ferroelectric orthorhombic HfO2, Si-Ta pair (Si_Hf–Ta_Hf), q = -1, point group C1; RPBE at r2SCAN's lattice; average distance between the defect Si atom and 2 neighboring O atoms: 1.795 Å